DFT results

compound  space group  system  theory  volume per atom [Å³ per atom]
In2PAs  R3m  +2% biaxial strain in the (0001) plane  PBEsol+D3  27.5
orthorhombic TaAgTlKSe₄  I222, no. 23  -  HSE06 hybrid DFT  28.4